Relaxed structures from a DFT study of a kink in the B step (close-packed, with a triangular microfacet) on the (111) surface of Ir (Fm-3m); unreconstructed, from the vicinal (17 19 9) surface with kinks 12.2 Å apart and terraces 7.8 Å wide

They can include metastable forms, forms that only their symmetry keeps from distorting, and reference structures, such as a clean host or a free molecule. Many lattices were held, and may come from another functional.

A slab (85 Ir atoms), relaxed in PBEsol:
85
Lattice="12.4281 0 0 1.4795 8.0005 0 0 0 23.9" pbc="T T F"
Ir 4.389 3.433 6.155
Ir 1.798 3.904 6.285
Ir 11.563 4.387 6.416
Ir 8.878 4.883 6.554
Ir 6.203 5.298 6.662
Ir 3.543 5.802 6.78
Ir 13.301 6.284 6.923
Ir 10.647 6.761 7.058
Ir 7.967 7.249 7.192
Ir 5.315 7.708 7.316
Ir 1.17 0.199 7.461
Ir 10.936 0.692 7.603
Ir 8.286 1.193 7.746
Ir 5.625 1.713 7.803
Ir 2.946 2.162 7.927
Ir 12.707 2.679 8.066
Ir 10.055 3.167 8.197
Ir 7.409 3.656 8.345
Ir 4.757 4.177 8.579
Ir 2.073 4.675 8.74
Ir 11.838 5.165 8.872
Ir 9.175 5.665 9.007
Ir 6.517 6.164 9.155
Ir 3.852 6.662 9.29
Ir 13.617 7.154 9.432
Ir 10.949 7.648 9.571
Ir 6.798 0.143 9.693
Ir 4.144 0.641 9.814
Ir 1.48 1.127 9.95
Ir 11.247 1.616 10.096
Ir 8.587 2.106 10.236
Ir 5.929 2.597 10.394
Ir 3.261 3.081 10.537
Ir 13.023 3.574 10.68
Ir 10.359 4.069 10.822
Ir 7.703 4.563 10.957
Ir 5.04 5.063 11.096
Ir 2.375 5.557 11.237
Ir 12.14 6.047 11.37
Ir 9.48 6.531 11.514
Ir 6.817 7.023 11.663
Ir 4.154 7.514 11.799
Ir 0 0 11.95
Ir 9.754 0.486 12.101
Ir 7.09 0.978 12.237
Ir 4.427 1.469 12.386
Ir 1.767 1.953 12.53
Ir 11.533 2.444 12.663
Ir 8.868 2.938 12.804
Ir 6.205 3.437 12.943
Ir 3.549 3.931 13.078
Ir 0.885 4.426 13.22
Ir 10.647 4.919 13.363
Ir 7.979 5.404 13.506
Ir 5.321 5.895 13.664
Ir 2.66 6.384 13.804
Ir 12.428 6.874 13.95
Ir 9.763 7.36 14.086
Ir 7.11 7.857 14.207
Ir 2.959 0.352 14.329
Ir 0.29 0.846 14.468
Ir 10.055 1.339 14.61
Ir 7.39 1.836 14.745
Ir 4.733 2.335 14.893
Ir 2.07 2.836 15.028
Ir 11.835 3.325 15.16
Ir 9.151 3.823 15.321
Ir 6.499 4.345 15.555
Ir 3.852 4.833 15.703
Ir 1.2 5.321 15.834
Ir 10.961 5.838 15.973
Ir 8.282 6.287 16.097
Ir 5.621 6.808 16.154
Ir 2.971 7.308 16.297
Ir 12.737 7.801 16.439
Ir 8.592 0.293 16.584
Ir 5.94 0.752 16.708
Ir 3.261 1.239 16.842
Ir 0.606 1.717 16.977
Ir 10.364 2.198 17.12
Ir 7.705 2.702 17.238
Ir 5.029 3.117 17.346
Ir 2.344 3.614 17.484
Ir 12.109 4.096 17.615
Ir 9.519 4.568 17.745

A slab (64 Ir atoms), relaxed in PBEsol:
64
Lattice="12.4281 0 0 1.4795 8.0005 0 0 0 20.9" pbc="T T F"
Ir 12.23 0.602 6.151
Ir 9.641 1.075 6.274
Ir 6.983 1.558 6.396
Ir 4.294 2.053 6.535
Ir 1.618 2.469 6.645
Ir 11.382 2.985 6.766
Ir 8.722 3.465 6.906
Ir 6.066 3.943 7.038
Ir 3.387 4.431 7.17
Ir 13.166 4.885 7.3
Ir 10.502 5.385 7.471
Ir 7.836 5.871 7.612
Ir 5.181 6.367 7.745
Ir 2.518 6.885 7.792
Ir 12.268 7.336 7.917
Ir 9.602 7.859 8.059
Ir 5.469 0.345 8.181
Ir 2.827 0.831 8.327
Ir 12.595 1.353 8.56
Ir 9.914 1.852 8.72
Ir 7.254 2.34 8.84
Ir 4.586 2.841 8.974
Ir 1.923 3.333 9.133
Ir 11.69 3.832 9.28
Ir 9.026 4.325 9.433
Ir 6.36 4.813 9.577
Ir 3.687 5.303 9.694
Ir 13.458 5.804 9.826
Ir 10.795 6.298 9.965
Ir 8.139 6.785 10.101
Ir 5.474 7.276 10.234
Ir 2.813 7.761 10.376
Ir 11.095 0.239 10.524
Ir 8.433 0.724 10.666
Ir 5.769 1.215 10.799
Ir 3.113 1.702 10.935
Ir 0.45 2.196 11.074
Ir 10.221 2.697 11.206
Ir 7.548 3.188 11.323
Ir 4.881 3.676 11.467
Ir 2.218 4.169 11.62
Ir 11.984 4.667 11.767
Ir 9.322 5.16 11.926
Ir 6.654 5.661 12.06
Ir 3.993 6.149 12.18
Ir 1.313 6.647 12.34
Ir 11.081 7.169 12.573
Ir 8.438 7.656 12.719
Ir 4.306 0.142 12.841
Ir 1.639 0.665 12.983
Ir 11.39 1.115 13.108
Ir 8.726 1.634 13.155
Ir 6.072 2.129 13.288
Ir 3.406 2.616 13.429
Ir 0.742 3.116 13.6
Ir 10.52 3.57 13.73
Ir 7.842 4.058 13.862
Ir 5.185 4.536 13.994
Ir 2.526 5.015 14.134
Ir 12.29 5.532 14.255
Ir 9.613 5.947 14.365
Ir 6.925 6.443 14.504
Ir 4.267 6.926 14.626
Ir 1.677 7.399 14.749
